DFT results

1. Li₂Ba₂SbBi in P6̄m2, hexagonal: optB88-vdW volume 32.6 Å³/atom